Mg2HgTe3 (Cc) was studied in HSE06+D3, where its net spin moment equals 0.0 μB per atom.

triclinic Ca8La8Co7PdNb8O48 (P1, No. 1) was studied in HSE06 hybrid DFT (remark: the magnetic order is undecided), where its net spin moment equals 0.0 μB per atom.

Within r2SCAN meta-GGA, tetragonal Ce5CO4 (I4/m, No. 87) (remark: the magnetic order is undecided) is found to have a net spin moment of 0.0 μB per atom.

Within r2SCAN meta-GGA, rhombohedral HfTi3C2 (R-3m, No. 166) is found to have a net spin moment of 0.0 μB per atom.

Within r2SCAN meta-GGA, o-TbMnO3 (remark: 4f moments left out) is found to have a net spin moment of 0.0 μB per atom.

orthorhombic Cs12Ir3MoF28 (Immm, No. 71) was studied in r2SCAN meta-GGA (remark: the magnetic order is undecided), where its net spin moment equals 0.0 μB per atom.

Within r2SCAN meta-GGA, monoclinic LiCd2InSe4 (Cm, No. 8) is found to have a net spin moment of 0.0 μB per atom.

orthorhombic TiFe14Ge (Cmmm, No. 65) was studied in r2SCAN meta-GGA, where its net spin moment equals 2.1 μB per atom.

cubic La3ScO6 (Ia-3, No. 206) was studied in r2SCAN meta-GGA, where its net spin moment equals 0.0 μB per atom.

CsCdInTe3 (Cmcm) was studied in r2SCAN meta-GGA, where its net spin moment equals 0.0 μB per atom.

Within r2SCAN+rVV10, rhombohedral NaBS2 (R-3c, No. 167) is found to have a net spin moment of 0.0 μB per atom.

Within HSE06 hybrid DFT, Ag3PS4 (Pmn21) is found to have a net spin moment of 0.0 μB per atom.